{"compound": "tetragonal PdPt2Zr", "space_group": "No. 123", "method": "r2SCAN meta-GGA", "E_form [eV per atom]": -1.04}
{"compound": "Pr8Ni4O17", "space_group": "C2", "method": "r2SCAN+U", "shear modulus G [GPa]": 73, "modulus of elasticity [GPa]": 190}
{"compound": "orthorhombic Hf8O15", "space_group": "No. 44", "system": "(011)-oriented surface", "method": "r2SCAN meta-GGA", "remark": "may be polar", "surface energy σ [J/m^2]": 1.21}
{"compound": "monoclinic LiN6TaZr3", "space_group": "No. 5", "method": "DFT (PBEsol)", "E_form [eV per atom]": -1.49}
{"compound": "tetragonal Ba16Ga8Nb7O48Ta", "space_group": "No. 107", "method": "HSE06 hybrid DFT", "computed band gap [eV]": 4.11}
{"compound": "SiPO3N", "space_group": "P1", "method": "r2SCAN meta-GGA", "volume per atom [Å3/atom]": 13.6}
{"compound": "Sr2Pr3Nb3O14", "space_group": "C2", "method": "r2SCAN meta-GGA", "density ρ [g/cm^3]": 5.76, "energy above the convex hull of competing phases [meV per atom]": 34}
{"compound": "orthorhombic Pt3Rb4S5", "space_group": "No. 69", "method": "r2SCAN meta-GGA", "density ρ [g/cm^3]": 5.62, "energy above the convex hull of competing phases [meV per atom]": 21, "E_coh per atom [eV per atom]": 3.89}